{"formula": "Ta(NH2)(HI)I2 adsorbed on the N-terminated (10-11) surface of ε-TaN", "xc": "rev-vdW-DF2", "remark": "some starts fell apart, so it may be short-lived", "shortest bond from adsorbate Ta to surface N [Å]": 2.15, "shortest bond from adsorbate Ta to surface Ta [Å]": 2.82, "shortest bond from adsorbate I to surface Ta [Å]": 2.87, "shortest bond from adsorbate N to surface Ta [Å]": 2.20, "longest Ta-I bond length within the adsorbate [Å]": 2.96, "I-H bond length within the adsorbate [Å]": 1.67}